S2 Te1 Zn3 [Imm2, No. 44], neutral vacant Te site, relative to the pure elements, supercell of 30 atoms by r2SCAN+D3(BJ) -> energy of formation 2.84 eV